Simulation summary

According to DFT-r2SCAN, NdMnSi [#129] has a non-4f contribution to the total magnetic moment of 0.00 μB per formula unit.
At the r2SCAN+U level, TbVO3 [P21/c] shows a non-4f contribution to the total magnetic moment of 0.00 μB per formula unit.
According to r2SCAN+U, orthorhombic ErVO3 (remark: 4f levels left out) has a non-4f contribution to the total magnetic moment of 2 μB per formula unit.
According to r2SCAN+U, SmVO3 [#14] has a non-4f contribution to the total magnetic moment of 0.00 μB per formula unit.